Calculated properties

1. a single Al adatom at an A step (with a square microfacet) of Co(0001): transition-state theory on RPBE (remark: the same calculation in r2SCAN+rVV10 missed its lab check on barriers) ledge-diffusion hop rate per path along the step bottom at 25 °C 2.5e+07 s⁻¹, ledge-diffusion hop rate per path along the step bottom at 100 °C 2.8e+08 s⁻¹, ledge-diffusion hop rate per path along the step bottom at 250 °C 4.6e+09 s⁻¹, ledge-diffusion hop rate per path along the step bottom at 400 °C 2.1e+10 s⁻¹
2. lone Al adatom at a square-microfaceted A step on Rh(111): transition-state theory on r²SCAN+rVV10 with PBEsol's prefactor (remark: this method missed its lab check on barriers; the slab's magnetism may be an artefact) ledge-diffusion hop rate per path along the step bottom at 25 °C 420 s⁻¹, ledge-diffusion hop rate per path along the step bottom at 100 °C 47000 s⁻¹, ledge-diffusion hop rate per path along the step bottom at 250 °C 1e+07 s⁻¹, ledge-diffusion hop rate per path along the step bottom at 400 °C 2.1e+08 s⁻¹
3. single Al adatom at a B-type step on Al(111) with 50% Ta in the edge row, at every other site: transition-state theory on PBEsol with r²SCAN+rVV10's prefactor (remark: the same calculation in r2SCAN+rVV10 missed its lab check on barriers; the added element's arrangement is assumed; the prefactor is assumed, and may be tenfold off) ledge-diffusion hop rate per path along the step bottom at 25 °C 15000 s⁻¹, ledge-diffusion hop rate per path along the step bottom at 100 °C 680000 s⁻¹, ledge-diffusion hop rate per path along the step bottom at 250 °C 5.3e+07 s⁻¹, ledge-diffusion hop rate per path along the step bottom at 400 °C 5.9e+08 s⁻¹
4. lone Au adatom at a square-microfaceted A step on Re(0001): transition-state theory on RPBE with r²SCAN+rVV10's prefactor (remark: the same calculation in r2SCAN+rVV10 missed its lab check on barriers) ledge-diffusion hop rate per path along the step bottom at 25 °C 160000 s⁻¹, ledge-diffusion hop rate per path along the step bottom at 100 °C 4.7e+06 s⁻¹, ledge-diffusion hop rate per path along the step bottom at 250 °C 2.2e+08 s⁻¹, ledge-diffusion hop rate per path along the step bottom at 400 °C 1.8e+09 s⁻¹
5. a single Nb adatom at an A step (with a square microfacet) of Pt(111): transition-state theory on RPBE with PBEsol's prefactor (remark: the same calculation in r2SCAN+rVV10 missed its lab check on barriers; the adatom is metastable, as it's lower once it enters or rearranges the surface) ledge-diffusion hop rate per path along the step bottom at 25 °C 0.0017 s⁻¹, ledge-diffusion hop rate per path along the step bottom at 100 °C 2.2 s⁻¹, ledge-diffusion hop rate per path along the step bottom at 250 °C 7400 s⁻¹, ledge-diffusion hop rate per path along the step bottom at 400 °C 680000 s⁻¹
6. a single Nb adatom at a close-packed step of Nb(110): transition-state theory on PBEsol (remark: the same calculation in r2SCAN+rVV10 missed its lab check on barriers) ledge-diffusion hop rate per path along the step bottom at 25 °C 1.1e+06 s⁻¹, ledge-diffusion hop rate per path along the step bottom at 100 °C 2e+07 s⁻¹, ledge-diffusion hop rate per path along the step bottom at 250 °C 5.5e+08 s⁻¹, ledge-diffusion hop rate per path along the step bottom at 400 °C 3.4e+09 s⁻¹
7. Co/Ti(0001) (single adatom, B step, triangular microfacet): transition-state theory on r²SCAN+rVV10 with PBEsol's prefactor (remark: this method missed its lab check on barriers; the prefactor is assumed, and may be tenfold off) ledge-diffusion hop rate per path along the step bottom at 25 °C 1.8e+09 s⁻¹, ledge-diffusion hop rate per path along the step bottom at 100 °C 7.9e+09 s⁻¹, ledge-diffusion hop rate per path along the step bottom at 250 °C 4.4e+10 s⁻¹, ledge-diffusion hop rate per path along the step bottom at 400 °C 1.1e+11 s⁻¹
8. a single Zr adatom at a close-packed step of Cu(100): transition-state theory on PBEsol with r²SCAN+rVV10's prefactor (remark: the same calculation in r2SCAN+rVV10 missed its lab check on barriers; the adatom is metastable, as it's lower once it enters or rearranges the surface) ledge-diffusion hop rate per path along the step bottom at 25 °C 2.4e+07 s⁻¹, ledge-diffusion hop rate per path along the step bottom at 100 °C 2.4e+08 s⁻¹, ledge-diffusion hop rate per path along the step bottom at 250 °C 3.5e+09 s⁻¹, ledge-diffusion hop rate per path along the step bottom at 400 °C 1.5e+10 s⁻¹
9. lone Bi adatom at a square-microfaceted A step on Zn(0001): transition-state theory on RPBE with r²SCAN+rVV10's prefactor (remark: the same calculation in r2SCAN+rVV10 missed its lab check on barriers) ledge-diffusion hop rate per path along the step bottom at 25 °C 70000 s⁻¹, ledge-diffusion hop rate per path along the step bottom at 100 °C 2.2e+06 s⁻¹, ledge-diffusion hop rate per path along the step bottom at 250 °C 1.1e+08 s⁻¹, ledge-diffusion hop rate per path along the step bottom at 400 °C 9.7e+08 s⁻¹
10. Fe/Au(111) (single adatom, B step, triangular microfacet): transition-state theory on r²SCAN+rVV10 (remark: this method missed its lab check on barriers) ledge-diffusion hop rate per path along the step bottom at 25 °C 310000 s⁻¹, ledge-diffusion hop rate per path along the step bottom at 100 °C 7.9e+06 s⁻¹, ledge-diffusion hop rate per path along the step bottom at 250 °C 3.2e+08 s⁻¹, ledge-diffusion hop rate per path along the step bottom at 400 °C 2.5e+09 s⁻¹
11. a single Au adatom at an A step (with a square microfacet) of Hf(0001): transition-state theory on PBEsol (remark: the same calculation in r2SCAN+rVV10 missed its lab check on barriers) ledge-diffusion hop rate per path along the step bottom at 25 °C 20000 s⁻¹, ledge-diffusion hop rate per path along the step bottom at 100 °C 810000 s⁻¹, ledge-diffusion hop rate per path along the step bottom at 250 °C 5.4e+07 s⁻¹, ledge-diffusion hop rate per path along the step bottom at 400 °C 5.5e+08 s⁻¹
12. a single Au adatom at a close-packed step of V(110): transition-state theory on RPBE with PBEsol's prefactor (remark: the same calculation in r2SCAN+rVV10 missed its lab check on barriers) ledge-diffusion hop rate per path along the step bottom at 25 °C 5.6e+07 s⁻¹, ledge-diffusion hop rate per path along the step bottom at 100 °C 4.3e+08 s⁻¹, ledge-diffusion hop rate per path along the step bottom at 250 °C 4.4e+09 s⁻¹, ledge-diffusion hop rate per path along the step bottom at 400 °C 1.6e+10 s⁻¹
13. one adsorbed Mg atom at a B-type step (triangular, {111}-like step face) on Mg(0001): transition-state theory on PBEsol with r²SCAN+rVV10's prefactor (remark: the same calculation in r2SCAN+rVV10 missed its lab check on barriers) ledge-diffusion hop rate per path along the step bottom at 25 °C 8.9e+09 s⁻¹, ledge-diffusion hop rate per path along the step bottom at 100 °C 2.8e+10 s⁻¹, ledge-diffusion hop rate per path along the step bottom at 250 °C 1e+11 s⁻¹
14. a single Ir adatom at a B step (with a triangular microfacet) of Os(0001): transition-state theory on RPBE with r²SCAN+rVV10's prefactor (remark: the same calculation in r2SCAN+rVV10 missed its lab check on barriers) ledge-diffusion hop rate per path along the step bottom at 25 °C 0.048 s⁻¹, ledge-diffusion hop rate per path along the step bottom at 100 °C 21 s⁻¹, ledge-diffusion hop rate per path along the step bottom at 250 °C 22000 s⁻¹, ledge-diffusion hop rate per path along the step bottom at 400 °C 1e+06 s⁻¹
15. single Sb atom adsorbed at a close-packed step of Ta(110): transition-state theory on r²SCAN+rVV10 with PBEsol's prefactor (remark: this method missed its lab check on barriers; the slab's magnetism may be an artefact) ledge-diffusion hop rate per path along the step bottom at 25 °C 24 s⁻¹, ledge-diffusion hop rate per path along the step bottom at 100 °C 3900 s⁻¹, ledge-diffusion hop rate per path along the step bottom at 250 °C 1.3e+06 s⁻¹, ledge-diffusion hop rate per path along the step bottom at 400 °C 3.2e+07 s⁻¹